Simulation summary

[DFT-LDA] Al8 Cu3 Ru1 [C222], +2% biaxial strain in the (010) plane, other dimensions held: density of states within about 0.4 eV of the Fermi level = 0.416 states/eV per atom, mean in-plane stress, positive in tension = 4.707 GPa
[DFT-LDA] Pt1 S2 Si1 Zn3 [R-3m] (remark: doubtful: it includes the strain energy of another functional's geometry): formation energy = 0.07 eV per atom
[SCAN] Mo1 Se4 Te4 W3 [P3m1]: calculated band gap = 0.17 eV
[DFT (PBE)] fluorite-type CoSi2, -0.75% biaxial strain in the (001) plane: density of states within about 0.2 eV of the Fermi level = 0.348 states/eV per atom, mean Fermi velocity = 7.362 10⁵ m/s, energy relative to the unstrained cell = 0.827 meV/atom, mean in-plane stress, positive in tension = -1.373 GPa
[PBE0@PBE] Ga2AlAs3 [P3m1], -2.25% biaxial strain in the (0001) plane: calculated smallest direct gap = 2.406 eV
[HSE06@PBE] Bi1 Na1 S1 Se1 [I4_1md], -1.5% biaxial strain in the (110) plane: calculated smallest direct gap = 1.135 eV
[DFT (PBE)] Na2 Os1 Se4 [P-62m]: density of states within about 0.4 eV of the Fermi level = 0.728 states/eV per atom
[optB86b-vdW] C4 Mo2 Si1 Ti1 [P3m1], P3m1 order with 30% unlike pairs: calculated band gap = 0.00 eV